First-principles data

Formula  Method  Remark  Calculated Tauc gap [eV]  Refractive index at 633 nm
glassy Si–Al–Mg–B–O–N (15.5 at.% Si, 11.5 at.% Al, 10.2 at.% Mg, 7.1 at.% B, 29.6 at.% O and 26.2 at.% N)  r2SCAN with HSE06's shift  a learned potential made the glass  5.06  1.783